First-principles data

At the RPBE+D3 level, cubic perovskite CsCdF3 shows an average electron effective mass of 0.42 m_e.
According to r²SCAN, CdSn2O3 (C2/m, monoclinic) ([010] axis strained by +2.4%, remaining dimensions unchanged) has an average electron effective mass of 0.45 m_e.
At the vdW-DF level, In2AlPAs2 (Cm, monoclinic) ([010] axis strained by +1.6%, remaining dimensions unchanged) shows an average electron effective mass of 0.07 m_e.
According to GLLB-SC, CsO (Immm, orthorhombic) (uniaxial strain ∥ [001]: +2%) has an average electron effective mass of 0.76 m_e.